First-principles data

Task: estimate the ωB97M-V//PBE0-D3(BJ) result for the gas-phase reaction SnMe3(CF3) → SnMe3 + CF3.
Answer: bond dissociation enthalpy, ΔH_298 301.6 kJ mol⁻¹, reaction Gibbs energy, Δ_rG, at T = 298 K and p = 1 bar 249 kJ mol⁻¹, reaction Gibbs energy, Δ_rG, at T = 500 K and p = 1 bar 212 kJ mol⁻¹ and reaction Gibbs energy, Δ_rG, at T = 700 K and p = 1 bar 175 kJ mol⁻¹

Task: estimate the r2SCAN result for the (110) antiphase boundary in aluminum arsenide (AlAs) [F-43m, #216] (laterally shifted from the ideal geometry, under 2% biaxial tension in the fault plane) (remark: not checked against measurements).
Answer: fault energy per unit area 912 mJ/m²

Q: What does r2SCAN+rVV10//rev-vdW-DF2 give for the reaction NiCp2* → Ni(Cp)* + (Cp)* on Ni/Si-terminated NiSi(111) (remark: the same calculation in rev-vdW-DF2 missed its lab check; the saddle has no imaginary mode on a rigid slab; the saddle is mainly another motion than the bond's breaking)?
A: The forward barrier E_a,fwd, referenced to the adsorbed reactant is 1.48 eV and the saddle-point energy with respect to the gaseous reactant is -0.29 eV.

Q: What does B3LYP-D4/C-PCM give for the third transition state in the aqueous cleavage of the B-O bond of B(OH)2-OSi(OH)3 (a cluster model of borosilicate glass) by HF with H3O⁺ (3 further explicit waters, etchant at 1 mol/L, its parts already together, associative path; at this point: B-O breaks and 2 H transfers)?
A: The internuclear distance of the scissile B–O bond to the leaving group is 1.956 Å and the magnitude of the imaginary vibrational frequency is 207 cm-1.

Task: estimate the r2SCAN result for an O atom (bonded to 2 In and 1 Ga; 3.94 Å from the defect) at an O vacancy holding two H (charge +2; as one H on metal and a hydroxyl; the missing O was bonded to 3 In; nearest metals In at 2.0 Å, In at 2.1 Å, In at 2.3 Å, Zn at 3.1 Å and In at 3.2 Å) in amorphous InGaZnO4 (remark: such values missed their lab check; a learned potential made the glass; the sign means little, as η is near 1).
Answer: NQCC C_Q for ¹⁷O 3.51 MHz and η (EFG) 0.94

Q: What does r2SCAN on HSE06 geometries give for the vacancy–aluminum complex (VO–AlSi) in low quartz (SiO2) (charge 0, spin 1/2, about C1 symmetry, nucleus: O with 2 Si at 1.61 to 1.63 Å, 1.61 Å from the atom with the most spin) (remark: this charge is never the stable one; in a test radical the isotropic part was over 25% off the all-electron value)?
A: The isotropic hyperfine interaction with the oxygen-17 nucleus is -69.2 MHz and the anisotropic part b of the ¹⁷O hyperfine interaction (A∥ = a_iso + 2b) is -6.24 MHz.

Task: estimate the ωB97M-V//r2SCAN+rVV10 result for the reaction Cl* + H* → HCl(g) (recombinative desorption) with one atom from each of two neighbouring top atoms that aren't dimerised (SiH-Cl and SiH-H) on otherwise H-covered Si(001)-2×1 (2.36 nm² cell) (remark: not checked against measurements).
Answer: ΔE_rxn (separated products) 1.02 eV, reaction energy, final state = products on the surface before desorption 0.87 eV and energy cost of desorbing the gaseous product from the surface 0.15 eV

Task: estimate the HSE06 result for scandium substituting for calcium (ScCa) in fluorite CaF2 (each chemical potential set to the energy per atom of the pure element) (remark: a hybrid suits this metal reservoir poorly; not checked against measurements).
Answer: formation energy (E_F = E_g/2) -1.04 eV, ground-state defect charge for E_F − E_V = E_g/2 1 e, formation energy at the VBM for charge state +1 -5.76 eV, formation energy at the VBM for charge state 0 1.83 eV and formation energy at the VBM for charge state -2 20.60 eV